Computed values

r2SCAN predicts that Pt$_{3}$Cu$_{2}$B (#212) has a formation energy of -0.21 eV per atom.